Simulation summary

With SevenNet-l3i5 (machine-learned potential), we obtain for ZnHfO3 (Cm) a volume per atom of 12.4 Å³ per atom.
Calculations on Sr2TiRuO6 (I4/m) (-3% biaxial strain in the (110) plane) with SevenNet-0 (machine-learned potential) yield a volume per atom of 12.0 Å³ per atom.